VPt4 in I4/m, #87
functional: DFT (PBEsol)
electronic DOS in a window of about ±0.4 eV centered on the Fermi energy: 1.136 states/eV per atom

Ga2PSb in C2/m
functional: r2SCAN-L
electronic DOS in a window of about ±0.4 eV centered on the Fermi energy: 0.406 states/eV per atom

Al2SbAs in P-6m2, #187, m/n superlattice, m = 1, n = 1
functional: r2SCAN meta-GGA
electronic DOS in a window of about ±0.4 eV centered on the Fermi energy: 0.316 states/eV per atom

Ti4MoCo3 in P4/mmm, #123
functional: DFT (PBEsol)
electronic DOS in a window of about ±0.4 eV centered on the Fermi energy: 1.005 states/eV per atom

beta-molybdenum digermanide in I4/mmm, #139
functional: MS2
electronic DOS in a window of about ±0.4 eV centered on the Fermi energy: 0.212 states/eV per atom

Ti2TaNbBi2 in P21/m, #11, m/n superlattice, m = 2, n = 2
functional: r2SCAN meta-GGA
remark: doubtful: the average over energy may be far from the value at the Fermi level itself, and can even change the other way
electronic DOS in a window of about ±0.4 eV centered on the Fermi energy: 0.633 states/eV per atom

ZrWSe4 in R3m, #160, m/n superlattice, m = 1, n = 1
functional: TM
electronic DOS in a window of about ±0.4 eV centered on the Fermi energy: 0.276 states/eV per atom

Mn2Rh2Co2AlGa in P-4m2, #115, m/n superlattice, m = 1, n = 1
functional: r2SCAN meta-GGA
electronic DOS in a window of about ±0.4 eV centered on the Fermi energy: 0.670 states/eV per atom
electron spin polarization in an energy window around EF: 3.97 %
isotropic shear modulus μ (Hill approximation): 94.85 GPa
Young's modulus E in the Hill approximation: 239.5 GPa
largest local magnetic moment (spin contribution): 3.527 Bohr magnetons
orbital moment m_orb of the most strongly magnetic element: 0.022 Bohr magnetons

Nb6TeS in Pm-3, #200, m/n superlattice, m = 1, n = 1
functional: LDA (VWN)
electronic DOS in a window of about ±0.4 eV centered on the Fermi energy: 0.580 states/eV per atom

W2IrPt in P2/m, #10, m/n superlattice, m = 4, n = 4
functional: r2SCAN meta-GGA
electronic DOS in a window of about ±0.4 eV centered on the Fermi energy: 0.525 states/eV per atom

Zr2CN in P4/mmm, #123, m/n superlattice, m = 1, n = 1
functional: HSE06 hybrid DFT
electronic DOS in a window of about ±0.4 eV centered on the Fermi energy: 0.197 states/eV per atom

V2Cu2AlIn in P4mm, #99, m/n superlattice, m = 1, n = 1
functional: r2SCAN meta-GGA
electronic DOS in a window of about ±0.4 eV centered on the Fermi energy: 0.532 states/eV per atom